formula	symmetry	method	result
MgFe₁₇Hg₄Zn₄	P4/m, tetragonal	a learned potential, on slabs that it relaxed and DFT didn't	mean surface energy of the equilibrium shape, from slabs that a learned potential relaxed and DFT didn't 1.49 J/m²; share of the equilibrium shape on its main form of face, from slabs that a learned potential relaxed and DFT didn't 47 %; flatness of the equilibrium shape, from slabs that a learned potential relaxed and DFT didn't 1; elongation of the equilibrium shape, from slabs that a learned potential relaxed and DFT didn't 1.27; sphericity of the equilibrium shape, from slabs that a learned potential relaxed and DFT didn't 0.93
Ti₃N₄	C2/m, monoclinic	DFT (r2SCAN)	energy of formation -1.64 eV per atom